Simulation summary

AsGaS4 in I-4 | PBE0 | theoretical minimum direct energy gap: 4.035 eV
Ag2CdSeSiTe3 in Cm, -3.6% biaxial (100) strain at constant perpendicular cell length | r2SCAN (remark: without LO-TO splitting) | top zone-centre optical mode: 409 cm-1
HfOS2Zn in Cc | PBEsol | mean electronic dielectric constant ε_∞: 8.219 | n_avg (long-wavelength limit, mean over directions): 2.867
strontium hafnate in Cmcm, ε_biax = +1.5% in the (010) plane | PBEsol | volume: 13.8 Å^3/atom
Al4NAs2Sb in I-4, on the lattice of Ga4NAs2Sb | rSCAN | theoretical minimum direct energy gap: 0.546 eV
AlPSc2 in Cmcm | rVV10 | density of states N(E) averaged over approximately E_F ± 0.2 eV: 0.409 states/eV per atom
LiTiPtGa in F-43m | r2SCAN | hole effective mass (harmonic mean over directions): 0.965 m0
TaRu7 in P-6m2 | GFN1-xTB (tight binding) | volume: 14.4 Å^3/atom
Ta5Ru in C2/m | HSE12s | volume: 17.1 Å^3/atom
Y2SnS4 in C2/m | PBEsol | theoretical minimum direct energy gap: 1.334 eV
B2Ga3NP4 in R3m | PBEsol | theoretical E_g: 0.00 eV
HfNbO6Pb2 in R3m | PBEsol | density of states N(E) averaged over approximately E_F ± 0.2 eV: 0.431 states/eV per atom